{"compound": "UIrSi₃", "space_group": "I4mm", "method": "r2SCAN", "U 6d PDOS at EF (states/eV/U atom)": 0.25, "U 5f PDOS at EF (states/eV/U atom)": 0.81, "Ir 5d PDOS at EF (states/eV/Ir atom)": 0.20, "Si 3p PDOS at EF (states/eV/Si atom)": 0.12}
{"compound": "Hf₂BSe", "space_group": "R3̄m", "method": "r2SCAN", "Hf 5d PDOS at EF (states/eV/Hf atom)": 0.45, "B 2p PDOS at EF (states/eV/B atom)": 0.12, "Se 4p PDOS at EF (states/eV/Se atom)": 0.097}
{"compound": "ordered Ba₀.₅Sr₀.₅Ga₂", "space_group": "P6/mmm", "method": "r2SCAN", "Ba 5d PDOS at EF (states/eV/Ba atom)": 0.57, "Sr 4d PDOS at EF (states/eV/Sr atom)": 0.43, "Ga 4s PDOS at EF (states/eV/Ga atom)": 0.007, "Ga 4p PDOS at EF (states/eV/Ga atom)": 0.46}
{"compound": "Ti₃GaC", "space_group": "Cmmm", "method": "r2SCAN", "Ti 3d PDOS at EF (states/eV/Ti atom)": 0.81, "Ga 4s PDOS at EF (states/eV/Ga atom)": 0.009, "Ga 4p PDOS at EF (states/eV/Ga atom)": 0.064, "C 2p PDOS at EF (states/eV/C atom)": 0.045}
{"compound": "CaV₂Ga₄", "space_group": "I4/mmm", "method": "r2SCAN", "Ca 3d PDOS at EF (states/eV/Ca atom)": 0.13, "V 3d PDOS at EF (states/eV/V atom)": 0.32, "Ga 4s PDOS at EF (states/eV/Ga atom)": 0.018, "Ga 4p PDOS at EF (states/eV/Ga atom)": 0.091}
{"compound": "PtCu₅Au₆", "space_group": "Immm", "method": "r2SCAN", "Pt 5d PDOS at EF (states/eV/Pt atom)": 0.31, "Cu 3d PDOS at EF (states/eV/Cu atom)": 0.10, "Au 5d PDOS at EF (states/eV/Au atom)": 0.095}
{"compound": "NbAgAu₂", "space_group": "P4/mmm", "method": "r2SCAN", "Nb 4d PDOS at EF (states/eV/Nb atom)": 1.33, "Ag 4d PDOS at EF (states/eV/Ag atom)": 0.053, "Au 5d PDOS at EF (states/eV/Au atom)": 0.16}
{"compound": "Ni₂PdSi₂", "space_group": "C2/m", "method": "r2SCAN", "Ni 3d PDOS at EF (states/eV/Ni atom)": 0.30, "Pd 4d PDOS at EF (states/eV/Pd atom)": 0.17, "Si 3p PDOS at EF (states/eV/Si atom)": 0.22}
{"compound": "BaAu11In", "space_group": "C2/m", "method": "r2SCAN", "Ba 5d PDOS at EF (states/eV/Ba atom)": 0.34, "Au 5d PDOS at EF (states/eV/Au atom)": 0.078, "In 5s PDOS at EF (states/eV/In atom)": 0.077, "In 5p PDOS at EF (states/eV/In atom)": 0.49}
{"compound": "CeRu₃Si₂", "space_group": "P6/mmm", "method": "r2SCAN", "Ce 5d PDOS at EF (states/eV/Ce atom)": 0.59, "Ce 4f PDOS at EF (states/eV/Ce atom)": 2.13, "Ru 4d PDOS at EF (states/eV/Ru atom)": 0.66, "Si 3p PDOS at EF (states/eV/Si atom)": 0.19}
{"compound": "Ca₂YMg₉", "space_group": "R3̄m", "method": "r2SCAN", "Ca 3d PDOS at EF (states/eV/Ca atom)": 0.76, "Y 4d PDOS at EF (states/eV/Y atom)": 1.56}
{"compound": "Ce₂WC₂", "space_group": "P4₂/mnm", "method": "r2SCAN", "Ce 5d PDOS at EF (states/eV/Ce atom)": 0.39, "Ce 4f PDOS at EF (states/eV/Ce atom)": 1.68, "W 5d PDOS at EF (states/eV/W atom)": 0.45, "C 2p PDOS at EF (states/eV/C atom)": 0.075}
{"compound": "Sc₂Co₃Zn", "space_group": "P6₃/mmc", "method": "r2SCAN", "Sc 3d PDOS at EF (states/eV/Sc atom)": 0.61, "Co 3d PDOS at EF (states/eV/Co atom)": 0.42, "Zn 3d PDOS at EF (states/eV/Zn atom)": 0.012}
{"compound": "Y4Ni2InSi4", "space_group": "C2/m", "method": "r2SCAN", "Y 4d PDOS at EF (states/eV/Y atom)": 0.38, "Ni 3d PDOS at EF (states/eV/Ni atom)": 0.36, "In 5s PDOS at EF (states/eV/In atom)": 0.013, "In 5p PDOS at EF (states/eV/In atom)": 0.17, "Si 3p PDOS at EF (states/eV/Si atom)": 0.16}
{"compound": "Y₁₅Si₉C", "space_group": "P6₃mc", "method": "r2SCAN", "Y 4d PDOS at EF (states/eV/Y atom)": 0.78, "Si 3p PDOS at EF (states/eV/Si atom)": 0.12, "C 2p PDOS at EF (states/eV/C atom)": 0.14}
{"compound": "La₂Zn₃Si", "space_group": "Fmmm", "method": "r2SCAN", "La 5d PDOS at EF (states/eV/La atom)": 1.19, "La 4f PDOS at EF (states/eV/La atom)": 0.092, "Zn 3d PDOS at EF (states/eV/Zn atom)": 0.011, "Si 3p PDOS at EF (states/eV/Si atom)": 0.14}
{"compound": "Ir₈Cu", "space_group": "I4/mmm", "method": "r2SCAN", "Ir 5d PDOS at EF (states/eV/Ir atom)": 1.00, "Cu 3d PDOS at EF (states/eV/Cu atom)": 0.37}
{"compound": "Hf₂TiNbN", "space_group": "P4/mmm", "method": "r2SCAN", "Hf 5d PDOS at EF (states/eV/Hf atom)": 0.48, "Ti 3d PDOS at EF (states/eV/Ti atom)": 0.60, "Nb 4d PDOS at EF (states/eV/Nb atom)": 0.82, "N 2p PDOS at EF (states/eV/N atom)": 0.022}
{"compound": "In₁₂Ga₃Sn", "space_group": "Pmmm", "method": "r2SCAN", "In 5s PDOS at EF (states/eV/In atom)": 0.13, "In 5p PDOS at EF (states/eV/In atom)": 0.28, "Ga 4s PDOS at EF (states/eV/Ga atom)": 0.11, "Ga 4p PDOS at EF (states/eV/Ga atom)": 0.33, "Sn 5s PDOS at EF (states/eV/Sn atom)": 0.086, "Sn 5p PDOS at EF (states/eV/Sn atom)": 0.45}
{"compound": "Ba₂Pd₆AuBi", "space_group": "R3̄", "method": "r2SCAN", "Ba 5d PDOS at EF (states/eV/Ba atom)": 0.17, "Pd 4d PDOS at EF (states/eV/Pd atom)": 0.20, "Au 5d PDOS at EF (states/eV/Au atom)": 0.072, "Bi 6s PDOS at EF (states/eV/Bi atom)": 0.043, "Bi 6p PDOS at EF (states/eV/Bi atom)": 0.46}
{"compound": "Ru2TiSn", "space_group": "P4/mmm", "method": "r2SCAN", "Ru 4d PDOS at EF (states/eV/Ru atom)": 0.011, "Ti 3d PDOS at EF (states/eV/Ti atom)": 0.048, "Sn 5s PDOS at EF (states/eV/Sn atom)": 0.00, "Sn 5p PDOS at EF (states/eV/Sn atom)": 0.001}
{"compound": "Rh₂CuIn", "space_group": "Fm3̄m", "method": "r2SCAN", "Rh 4d PDOS at EF (states/eV/Rh atom)": 1.11, "Cu 3d PDOS at EF (states/eV/Cu atom)": 0.47, "In 5s PDOS at EF (states/eV/In atom)": 0.042, "In 5p PDOS at EF (states/eV/In atom)": 0.16}
{"compound": "LaSc₂Zn", "space_group": "P4/mmm", "method": "r2SCAN", "La 5d PDOS at EF (states/eV/La atom)": 0.68, "La 4f PDOS at EF (states/eV/La atom)": 0.10, "Sc 3d PDOS at EF (states/eV/Sc atom)": 0.69, "Zn 3d PDOS at EF (states/eV/Zn atom)": 0.009}
{"compound": "Ti₂TaMo", "space_group": "F4̄3m", "method": "r2SCAN", "Ti 3d PDOS at EF (states/eV/Ti atom)": 0.92, "Ta 5d PDOS at EF (states/eV/Ta atom)": 0.72, "Mo 4d PDOS at EF (states/eV/Mo atom)": 0.73}
{"compound": "Ba₈Pt₄Au", "space_group": "Cm", "method": "r2SCAN", "Ba 5d PDOS at EF (states/eV/Ba atom)": 0.47, "Pt 5d PDOS at EF (states/eV/Pt atom)": 0.033, "Au 5d PDOS at EF (states/eV/Au atom)": 0.017}
{"compound": "LaPt₄Bi₁₂", "space_group": "Im3̄", "method": "r2SCAN+rVV10", "La 5d PDOS at EF (states/eV/La atom)": 1.28, "La 4f PDOS at EF (states/eV/La atom)": 0.14, "Pt 5d PDOS at EF (states/eV/Pt atom)": 0.36, "Bi 6s PDOS at EF (states/eV/Bi atom)": 0.072, "Bi 6p PDOS at EF (states/eV/Bi atom)": 0.47}
{"compound": "Sc₃RuAl₃Si₂", "space_group": "P6̄2m", "method": "r2SCAN", "Sc 3d PDOS at EF (states/eV/Sc atom)": 0.35, "Ru 4d PDOS at EF (states/eV/Ru atom)": 0.23, "Al 3p PDOS at EF (states/eV/Al atom)": 0.11, "Si 3p PDOS at EF (states/eV/Si atom)": 0.088}
{"compound": "MgZr4Ir5", "space_group": "P4/mmm", "method": "r2SCAN", "Zr 4d PDOS at EF (states/eV/Zr atom)": 0.51, "Ir 5d PDOS at EF (states/eV/Ir atom)": 0.48}
{"compound": "Zr₂Ni₃Pt₃", "space_group": "Pmmm", "method": "r2SCAN", "Zr 4d PDOS at EF (states/eV/Zr atom)": 0.22, "Ni 3d PDOS at EF (states/eV/Ni atom)": 0.24, "Pt 5d PDOS at EF (states/eV/Pt atom)": 0.038}
{"compound": "CoMn₂Ti₂S₈", "space_group": "C2/m", "method": "r2SCAN", "Co 3d PDOS at EF (states/eV/Co atom)": 0.22, "Mn 3d PDOS at EF (states/eV/Mn atom)": 0.37, "Ti 3d PDOS at EF (states/eV/Ti atom)": 0.33, "S 3p PDOS at EF (states/eV/S atom)": 0.18}
{"compound": "Ta₂Co₃", "space_group": "Fdd2", "method": "r2SCAN", "Ta 5d PDOS at EF (states/eV/Ta atom)": 0.66, "Co 3d PDOS at EF (states/eV/Co atom)": 0.88}
{"compound": "La₃Mg", "space_group": "I4/mmm", "method": "r2SCAN", "La 5d PDOS at EF (states/eV/La atom)": 1.27, "La 4f PDOS at EF (states/eV/La atom)": 0.11}